Simulation summary

Compound & Theory & Remark & Valence band offset of the first layer with respect to the second layer [eV] \\
\hline
β-Al0.75Ga1.25O3/β-Al1.25In0.25Ga0.5O3 on β-Ga2O3(−201) & a dielectric-dependent hybrid+SOC & this method failed a lab check: barrier for holes & 0.0222 \\